Computed values

According to LDA, the (110) surface of zinc-blende GaSb [F-43m] (8.6 Å film) has a surface energy γ of 0.6 J/m².
At the r2SCAN level, the (001) Ag$_{2}$Ni$_{3}$Sn$_{2}$ surface [No. 12] (film 15.2 angstroms in thickness) (remark: doubtful: it includes the strain energy of another functional's geometry) shows a surface energy γ of 1.1 J/m².